amorphous mixed oxide of indium, gallium and zinc in the atomic proportions 1:3:6, O atom (bonded to 1 Ga and 3 Zn; 3.05 Å from the defect) at interstitial H (charge -1; as H on metal; nearest metals Ga at 1.6 Å, Zn at 2.0 Å, Zn at 2.1 Å, Zn at 3.2 Å and Zn at 3.3 Å); HSE06 on r2SCAN geometries (remark: such values missed their lab check; a learned potential made the glass; usually not the lowest form at this charge); ¹⁷O C_Q 2.61 MHz